GGA-PBE run on AlGa3O6 (Cm, #8) (remark: doubtful: it includes the strain energy of another functional's geometry) finished: energy of formation = -2.07 eV per atom
GGA-PBEsol run on Hf2O8TiZr (I-42m, #121) finished: energy of formation = -3.49 eV per atom
SevenNet-0 (machine-learned potential) run on Ni3Fe (C2/m) finished: energy of formation = -0.04 eV per atom
GGA-PBE run on Cu9Mn3P7Pr2 (Pm, #6) finished: energy of formation = -0.45 eV per atom
SevenNet-l3i5 (machine-learned potential) run on Al2As3Ga4N3 (P3m1, #156) finished: energy of formation = -0.22 eV per atom
DFT-LDA run on Cu2O2Sr (I41/amd, #141) (remark: doubtful: it includes the strain energy of another functional's geometry) finished: energy of formation = -1.55 eV per atom
GGA-PBEsol run on Ge3SnO8 (C2/m) (remark: doubtful: it includes the strain energy of another functional's geometry) finished: energy of formation = -1.73 eV per atom
DFT-LDA run on Al2Ga2N3P (Pm, #6) (remark: doubtful: it includes the strain energy of another functional's geometry) finished: energy of formation = -0.98 eV per atom
GGA-PBEsol run on AlMgSi (P4/nmm, #129) finished: energy of formation = -0.04 eV per atom
PBE+D3(BJ) run on S2Se6VW3 (P3m1, #156) finished: energy of formation = -0.69 eV per atom
MACE-MPA-0 (machine-learned potential) run on Ge4NiPt3Ti4 (R3m, #160) finished: energy of formation = -0.79 eV per atom
PBE+D3 run on AlAsBiIn (P3m1, #156) finished: energy of formation = -0.05 eV per atom
GGA-PBE run on O4TiV (P21/c, #14) finished: energy of formation = -2.67 eV per atom
MACE-MPA-0+D3(BJ) (machine-learned potential) run on GeO8Si3 (C2, #5) finished: energy of formation = -2.69 eV per atom
WC run on GeHfO8Zr2 (Amm2, #38) (remark: doubtful: it includes the strain energy of another functional's geometry) finished: energy of formation = -3.03 eV per atom
MACE-MPA-0 (machine-learned potential) run on HfZrSnSe6, sheet finished: energy of formation = -0.97 eV per atom
GGA-PBE run on LuCr2Fe2Ge2 (Pnnm) finished: energy of formation = -0.25 eV per atom
MACE-MPA-0 (machine-learned potential) run on C40 TaSi2 (P6222) finished: energy of formation = -0.49 eV per atom [experimental value: formation enthalpy = -28 kcal/mol (298 K)]
optB88-vdW run on CdMg2Te6W (Imm2, #44) (remark: doubtful: it includes the strain energy of another functional's geometry) finished: energy of formation = -0.08 eV per atom
PET-OMAD-S+D3(BJ) (machine-learned potential) run on orthorhombic BaCl2 finished: energy of formation = -2.75 eV per atom [experimental value: formation enthalpy = -205.28 kcal/mol (291 K)]
PET-MAD-S 1.6 (machine-learned potential) run on CdHgSe5Zn3 (Imm2, #44) finished: energy of formation = -0.71 eV per atom
WC run on MgS3 (P-421m, #113) finished: energy of formation = -0.58 eV per atom
GGA-PBEsol run on O3SnZn (C2/m, #12) finished: energy of formation = -1.59 eV per atom
PBE+D3 run on BaLi2 (P6/mmm) finished: energy of formation = 0.02 eV per atom
GGA-PBEsol run on TiReFeCo (P4mm) (remark: doubtful: it includes the strain energy of another functional's geometry) finished: energy of formation = -0.02 eV per atom
GGA-PBEsol run on AgAsSiZr (P4/nmm, #129) finished: energy of formation = -0.58 eV per atom
LAK run on O6PbSn2Sr (Amm2, #38) (remark: doubtful: it includes the strain energy of another functional's geometry) finished: energy of formation = -2.11 eV per atom
MACE-MPA-0 (machine-learned potential) run on Zn5S3SeTe (R3m) finished: energy of formation = -0.69 eV per atom
rSCAN run on B4 MgSe finished: energy of formation = -1.48 eV per atom [experimental value: MgSe (phase not stated): formation enthalpy = -65.2 kcal/mol (298 K)]
GGA-PBE run on Pd2PtSi4Ti (Pm, #6) finished: energy of formation = -0.50 eV per atom
GGA-PBEsol run on cubic BaO3Ti (Pm-3m, #221), starting from the Pm-3m structure finished: energy of formation = -3.22 eV per atom [experimental value: BaO3Ti (P4mm): formation enthalpy = -1659.8 kJ/mol (298 K)]
DFT-LDA run on F4HgZn (Cmmm, #65) finished: energy of formation = -1.99 eV per atom